Computed values

monoclinic HfO2 (P21/c, no. 14), defect pair of a fluorine atom occupying an oxygen lattice site and interstitial hydrogen, on the O site with 3 Hf neighbours at a mean 2.08 Å, net spin 0 μB at charge +2 and 1 μB at charge +1 / HISS (remark: one charge is never the lowest (negative U); the pair isn't bound at some charges; the host also self-traps holes; such values missed their lab check) / vertical luminescence energy for valence-band hole capture, initial defect charge +1 4.92 eV